With DFT (r2SCAN), we obtain for Li2PbGeS3Se (space group Cm, no. 8) (biaxially strained by +1% in the (010) plane) a largest Li–ligand distance in the first coordination shell of 2.586 Å and a strain along the (010) plane normal of -0.686 %.

Calculations on Li3RhO4 (space group Cmmm) (-2% biaxial strain in the (010) plane) with hybrid DFT (HSE06) yield a largest Li–ligand distance in the first coordination shell of 2.193 Å and a strain along the (010) plane normal of 1.894 %.

With DFT (r2SCAN), we obtain for Li2H4O2BrI (space group Pmm2) (-0.5% uniaxial strain along [001]) a largest Li–ligand distance in the first coordination shell of 2.048 Å and a mean lateral strain ε_lat of 0.155 %.